{"formula": "Nb₃Mo₃SnGe", "sg": "R3, No. 146", "case": "Ge(Mo)⁰ defect, 32-atom cell", "xc": "r2SCAN+SOC", "density of electronic states g(E) within roughly 0.4 eV on either side of the Fermi level [states/eV per atom]": 0.527}
{"formula": "MgZnGaAl₂", "sg": "I4mm, No. 107", "case": "Li(Mg) defect, 1 in 5", "xc": "r2SCAN+SOC", "density of electronic states g(E) within roughly 0.4 eV on either side of the Fermi level [states/eV per atom]": 0.206}
{"formula": "Sc2Cu2Zn", "sg": "P4/mbm", "case": "In substituting for Zn, 1 in 6", "xc": "SG4", "density of electronic states g(E) within roughly 0.4 eV on either side of the Fermi level [states/eV per atom]": 0.805}
{"formula": "In₅As₂Sb₃", "sg": "C2/m, No. 12", "case": "V(In)⁰ defect (next to 3 As and 3 Sb), 30-atom cell", "xc": "HSE06", "density of electronic states g(E) within roughly 0.4 eV on either side of the Fermi level [states/eV per atom]": 0.363}
{"formula": "Ge₂Si₅C₅Sn₂", "sg": "R3m, No. 160", "case": "Ge(Sn)⁰ defect (site 1 of 2), 42-atom cell", "xc": "r²SCAN", "density of electronic states g(E) within roughly 0.4 eV on either side of the Fermi level [states/eV per atom]": 0.122}
{"formula": "Ta4NbCN4", "sg": "P3m1", "case": "Sb substituting for Nb, 1 in 4", "xc": "optB88-vdW", "density of electronic states g(E) within roughly 0.4 eV on either side of the Fermi level [states/eV per atom]": 0.324}
{"formula": "orthorhombic Cu₂GeSe₃", "case": "copper-site vanadium, 1 in 10", "xc": "PBEsol", "remark": "doubtful: it relaxed to a cell whose proportions differ from the given one's by over 8%", "density of electronic states g(E) within roughly 0.4 eV on either side of the Fermi level [states/eV per atom]": 0.245, "spin polarisation of the electronic states near the Fermi level [%]": 5.40, "total magnetic moment per cell [μB]": 2.025, "largest local magnetic moment (spin contribution) [μB]": 1.707}
{"formula": "B2 RuAl", "sg": "Pm-3m, No. 221", "case": "Pb(Ru) defect, 1 in 16", "xc": "MS1", "density of electronic states g(E) within roughly 0.4 eV on either side of the Fermi level [states/eV per atom]": 0.588}
{"formula": "In4N2PAs", "sg": "P3m1", "case": "Te substituting for P, 1 in 4", "xc": "LDA", "density of electronic states g(E) within roughly 0.4 eV on either side of the Fermi level [states/eV per atom]": 0.116}
{"formula": "BaRh6Ge4", "sg": "P-6m2", "case": "neutral Ge vacancy (9-fold site), 33-atom cell", "xc": "PBEsol", "density of electronic states g(E) within roughly 0.4 eV on either side of the Fermi level [states/eV per atom]": 0.661}
{"formula": "TaW₂Mo₂", "sg": "R-3m, No. 166", "case": "Hf(W) defect, 1 in 14", "xc": "HSE06", "density of electronic states g(E) within roughly 0.4 eV on either side of the Fermi level [states/eV per atom]": 0.347}
{"formula": "Sc₄CuC₂Sb", "sg": "P-6m2, No. 187", "case": "Ga(Sb) defect, 1 in 4", "xc": "HISS", "density of electronic states g(E) within roughly 0.4 eV on either side of the Fermi level [states/eV per atom]": 0.395}
{"formula": "HfPt₆Ag", "sg": "P4/mmm, No. 123", "case": "V(Hf)⁰ defect, 32-atom cell", "xc": "rMS-RPBEl", "density of electronic states g(E) within roughly 0.4 eV on either side of the Fermi level [states/eV per atom]": 0.853}
{"formula": "Na₃N", "sg": "Pm-3m, No. 221", "xc": "HSE06", "density of electronic states g(E) within roughly 0.4 eV on either side of the Fermi level [states/eV per atom]": 0.612}
{"formula": "CoRu₅Ni₂Cu₆", "sg": "Amm2, No. 38", "xc": "r²SCAN", "density of electronic states g(E) within roughly 0.4 eV on either side of the Fermi level [states/eV per atom]": 0.966, "enthalpy of mixing ΔH_mix from the I4mm end members Co₃NiCu₃ and Ru₃NiCu₃ [meV atom⁻¹]": 34.59}
{"formula": "Nb₃B₄", "sg": "C2/m, No. 12", "xc": "r²SCAN", "density of electronic states g(E) within roughly 0.4 eV on either side of the Fermi level [states/eV per atom]": 0.287}
{"formula": "W₅Mo₃", "sg": "Pmm2, No. 25", "xc": "HSEsol", "density of electronic states g(E) within roughly 0.4 eV on either side of the Fermi level [states/eV per atom]": 0.373}
{"formula": "Cu₃Al", "sg": "Pmmn, No. 59", "xc": "WC", "density of electronic states g(E) within roughly 0.4 eV on either side of the Fermi level [states/eV per atom]": 0.302}
{"formula": "Ti₃NbCo₈", "sg": "Cm, No. 8", "xc": "HSE06", "density of electronic states g(E) within roughly 0.4 eV on either side of the Fermi level [states/eV per atom]": 0.898}
{"formula": "Ni₅GeSi", "sg": "P4/mmm, No. 123", "case": "Zn(Ge) defect, 1 in 4", "xc": "r²SCAN", "density of electronic states g(E) within roughly 0.4 eV on either side of the Fermi level [states/eV per atom]": 0.765}
{"formula": "TiIr₅", "sg": "Cmmm, No. 65", "case": "V(Ti)⁰ defect, 36-atom cell", "xc": "r²SCAN", "density of electronic states g(E) within roughly 0.4 eV on either side of the Fermi level [states/eV per atom]": 0.831}
{"formula": "La₃Ir₇Rh₂", "sg": "R-3m, No. 166", "xc": "HSE06", "density of electronic states g(E) within roughly 0.4 eV on either side of the Fermi level [states/eV per atom]": 0.623}
{"formula": "ScZrTi₂P₂", "sg": "I4mm, No. 107", "case": "V(Ti)⁰ defect, 30-atom cell", "xc": "r2SCAN+D3(BJ)", "density of electronic states g(E) within roughly 0.4 eV on either side of the Fermi level [states/eV per atom]": 0.688}
{"formula": "Pt₂Cu", "sg": "Pnma, No. 62", "xc": "PBEsol", "density of electronic states g(E) within roughly 0.4 eV on either side of the Fermi level [states/eV per atom]": 0.874}
{"formula": "rutile-type RuO₂", "xc": "LDA", "density of electronic states g(E) within roughly 0.4 eV on either side of the Fermi level [states/eV per atom]": 0.674}
{"formula": "ZnGeAs2", "sg": "P-4m2", "case": "Ga substituting for Ge, 1 in 8", "xc": "r²SCAN", "remark": "doubtful", "density of electronic states g(E) within roughly 0.4 eV on either side of the Fermi level [states/eV per atom]": 0.206}
{"formula": "Ni6In2SnSb", "sg": "Pmm2", "case": "neutral In vacancy (site 1 of 2), 30-atom cell", "xc": "HSE06", "density of electronic states g(E) within roughly 0.4 eV on either side of the Fermi level [states/eV per atom]": 0.427}
{"formula": "MoSi", "sg": "P4/nmm, No. 129", "case": "Si(Mo)⁰ defect, 32-atom cell", "xc": "r²SCAN", "density of electronic states g(E) within roughly 0.4 eV on either side of the Fermi level [states/eV per atom]": 0.345}
{"formula": "Pd₂ZnSi₂", "sg": "C2/m, No. 12", "xc": "PBEsol", "density of electronic states g(E) within roughly 0.4 eV on either side of the Fermi level [states/eV per atom]": 0.306, "arithmetic mean of the Voigt and Reuss shear moduli [GPa]": 47.67, "Young's modulus (Voigt–Reuss–Hill average) [GPa]": 128.0, "Poisson's ratio νH in the Hill approximation": 0.343, "longitudinal acoustic velocity (polycrystalline average) [km s⁻¹]": 5.313, "transverse sound velocity vt of the polycrystalline aggregate [km s⁻¹]": 2.600}
{"formula": "Sc₄Ge₃", "sg": "I-43d, No. 220", "case": "Sn(Ge) defect, 8.33% Sn", "xc": "SCAN+rVV10", "density of electronic states g(E) within roughly 0.4 eV on either side of the Fermi level [states/eV per atom]": 0.485}
{"formula": "Hf₆GeAs₂", "sg": "P31m, No. 157", "case": "V(As)⁰ defect, 27-atom cell", "xc": "WC", "density of electronic states g(E) within roughly 0.4 eV on either side of the Fermi level [states/eV per atom]": 0.541}
{"formula": "Pd₇Au₃Zn₂", "sg": "Fmmm, No. 69", "xc": "r²SCAN", "density of electronic states g(E) within roughly 0.4 eV on either side of the Fermi level [states/eV per atom]": 0.650}